Calculated properties

We ran HSE06 on In2O(PO4) (P-1) and found that its theoretical electronic band gap is 3.45 eV.

Experiment gives SbAsS3 (amorphous) an optical gap of 1.87 eV (film, 298 K, indirect allowed Tauc fit, after 532 nm laser illumination, optical transmission). When SbAsS3 (Pnma) is calculated with QSGW, the theoretical electronic band gap is 1.83 eV.

We ran DD-RSH-CAM with spin-orbit coupling on Sb2OF8 (C2/c) and found that its theoretical electronic band gap is 8.34 eV.

We ran GW (G0W0@r2SCAN) on Bi2GeSe4 (R3m) (start: r²SCAN) and found that its theoretical electronic band gap is 0.44 eV.

We ran r2SCAN on Ba2Zn2(AsO4)2(TeO3) (P21/c) and found that its theoretical electronic band gap is 4.24 eV.

We ran HSE06 on ZrSnSe4 (P2/m) and found that its theoretical electronic band gap is 0.00 eV.

We ran r2SCAN on CaLa4N4 (I4/m) and found that its theoretical electronic band gap is 0.00 eV.

We ran GW (G0W0@r2SCAN) on In32O47S (C2) (start: r²SCAN) and found that its theoretical electronic band gap is 2.63 eV.

When Hf5Zr20C25N (I4) (no spin) is calculated with r2SCAN, the theoretical electronic band gap is 0.00 eV.

We ran DD-r2SCANH on CaO2 (Pa-3) and found that its theoretical electronic band gap is 7.76 eV.

When Sc17Ir6ReO36 (P1) is calculated with r2SCAN, the theoretical electronic band gap is 0.75 eV.

When orthorhombic PrVO3 is calculated with HSE06 (remark: 4f levels left out), the theoretical electronic band gap is 2.66 eV.

When Ga3SiCN3 (Pmn21) is calculated with HSE06, the theoretical electronic band gap is 3.51 eV.

When InAsSe (Pnma) is calculated with HSE06, the theoretical electronic band gap is 1.33 eV.

When Sr24Hf6O35Se (P1) is calculated with HSE06, the theoretical electronic band gap is 4.49 eV.

When Y16Al15SiO48 (P-1) is calculated with r2SCAN0, the theoretical electronic band gap is 0.00 eV.